DFT results

Task: estimate the r2SCAN meta-GGA result for Ti on Ge's site at the 90° Shockley partial in cubic Ge (Fd-3m) (Burgers vector 1/6⟨112⟩, line along ⟨110⟩, glide plane (111), core structure: glide set, with the single-period reconstruction, one defect per 16.1 Å of line).
Answer: shortest bond length of Ti at the dislocation core in the 0 charge state 2.52 Å, Löwdin charge on Ti at the dislocation core in charge state 0 0.83 e, lowest-energy site to core center distance (q = 0) 1.1 Å and excess Voronoi volume, in the undecorated dislocation core, of the lowest-energy site for defect charge 0 -0.6 %

Q: What does DFT (PBEsol) give for Ti on Nb's site at the 1/2⟨111⟩ screw dislocation in cubic Nb (Im-3m) (b = 1/2⟨111⟩, line direction ⟨111⟩, defect spacing of 8.5 Å along the line)?
A: The d_NN(Ti) in the bulk is 2.84 Å and the Löwdin atomic charge on Ti (bulk) is 0.40 e.

Q: What does r2SCAN meta-GGA give for Ti on In's site at the In core of the 90° Shockley partial in cubic InP (F-43m) (Burgers vector 1/6⟨112⟩, line along ⟨110⟩, glide plane (111), core structure: glide set, with the double-period reconstruction, one defect per 16.7 Å of line)?
A: The shortest bond length of Ti at the dislocation core in the +1 charge state is 2.38 Å, the Löwdin charge on Ti at the dislocation core in charge state +1 is 0.96 e, the lowest-energy site to core center distance (q = +1) is 3.6 Å and the excess Voronoi volume, in the undecorated dislocation core, of the lowest-energy site for defect charge +1 is -2.7 %.

Q: What does r2SCAN meta-GGA give for Ti interstitial in a-LaAlO3 (q = +1, ensemble mean over amorphous models, lowest-energy site in each) (remark: this method missed its lab check; a learned potential made the glass; charge or spin leaves the guest in some cells)?
A: The shortest interatomic distance from Ti is 1.97 Å.